conversion of surface-bound cyclo[C(CH₂CH₃)(O)CCHCHCH] to cyclo[C(CH₂CH₃)(O)CCCHCH] by O adatoms, with OH* as co-product, on Ru(101̄5)
functional: RPBE//rev-vdW-DF2
remark: not checked against measurements
reaction energy (each species adsorbed separately): 0.08 eV